Zn2LiGaSe4 in Amm2, no. 38; HSE06; calculated bandgap energy: 1.20 eV
SmLa2O4Cl in P4/mmm, no. 123; r2SCAN; calculated bandgap energy: 0.00 eV
MgIr2O6 in P42/mnm; N12; calculated bandgap energy: 0.00 eV
Fr3NaBrCl3 in Amm2, no. 38; HSE06; calculated bandgap energy: 4.93 eV